- TiHf2Mg3N6, (100) thin film, approximately 13 Å thick, indexed in the unit cell of the ordered structure: MS0 calculated minimum vertical band gap 1.408 eV
- (110) Sn3Te surface in P4/mmm, thickness t = 6.1 Å: r2SCAN+SOC (remark: doubtful: it includes the strain energy of another functional's geometry) surface energy 0.27 J/m^2
- (100) SnRh2Fe surface in I4/mmm, thickness t = 8.2 Å: DFT-PBEsol (remark: doubtful) DOS spin polarization near E_F -35.98 %
- Ba2CuO3 in Immm, Y substituting for Ba, 1 in 10: PET-OMAD-S (machine-learned potential) energy of substitution -1.96 eV
- Y6PAs5 in C2/m: r2SCAN+D3(BJ)-ATM DOS near E_F (about ±0.4 eV) 0.079 states/eV per atom
- FeKO3 in R-3m: DFT-r2SCAN DOS near E_F (about ±0.4 eV) 0.371 states/eV per atom
- Ni6Ru2Si3Ge in Pm: DFT-PBEsol heat of formation -0.54 eV/atom
- (11-20) PtBa2Si surface in R3m, thickness t = 8.6 Å: DFT-HSE06 work function 2.30 eV
- Al5Ni2Pt2Ru in P4mm: PET-OMat-S (machine-learned potential) (remark: without LO-TO splitting) maximum zone-center phonon frequency (no LO-TO splitting) 400 cm-1
- AlPd2 in Pnma, platinum replacing palladium (Pt_Pd) (site 2 of 2), substituted fraction x = 1/16: DFT-HSE06 (remark: doubtful: it includes the strain energy of another functional's geometry) energy of substitution -0.16 eV
- Zn3Cd3TeS3Se2 in Cm: DFT-HSE06 volume 25.2 A^3/atom
- AlAuCa in Pnma, neutral antisite aluminum on the calcium sublattice (Al_Ca), 24-atom host supercell: DFT-PBEsol DOS near E_F (about ±0.4 eV) 0.443 states/eV per atom